Task: estimate the HSE06+D3 result for rhombohedral LaClAt2 (R3m, #160).
Answer: V/N 40.0 Å³/atom

Task: estimate the PBEsol result for rhombohedral iron ruthenium boride (Fe2RuB3) (R32, #155).
Answer: V/N 8.7 Å³/atom

Task: estimate the LDA result for CoPdSi2 (P4mm).
Answer: V/N 12.2 Å³/atom

Q: What does r²SCAN+D3(BJ) give for orthorhombic hafnium zirconium selenide (HfZrSe10) (Amm2, #38)?
A: The V/N is 26.1 Å³/atom.

Q: What does PET-MAD-S 1.6 (machine-learned potential) give for tetragonal Ru-In compound RuIn3 (P42/mnm, #136) (-0.5% uniaxial strain along [100])?
A: The V/N is 22.2 Å³/atom.

Q: What does r²SCAN+SOC give for tetragonal barium scandium bismuth nitride (Ba2ScBiN6) (P4/mmm, #123) (+2.4% uniaxial strain along [110])?
A: The V/N is 16.2 Å³/atom.

Q: What does vdW-DF-C09 give for tetragonal NaAlSiS4 (I-4, #82)?
A: The V/N is 22.7 Å³/atom.

Q: What does r²SCAN+SOC give for tetragonal titanium tantalum carbide (Ti4TaC5) (I4/m, #87) (at 15 GPa)?
A: The V/N is 9.8 Å³/atom.

Task: estimate the SCAN result for orthorhombic Ni-Al compound NiAl3 (Pmmm, #47).
Answer: V/N 13.7 Å³/atom

Q: What does r2SCAN give for orthorhombic Ta-Nb-Mn compound Ta5Nb5Mn2 (Pmm2, #25) (Pmm2 order with 41% unlike pairs)?
A: The V/N is 16.8 Å³/atom.

Task: estimate the HSE06 result for monoclinic calcium lead oxide (CaPb2O5) (C2/c, #15).
Answer: V/N 15.5 Å³/atom

Task: estimate the r2SCAN result for tetragonal Ti-Ru compound Ti5Ru3 (P4/mmm, #123).
Answer: V/N 14.9 Å³/atom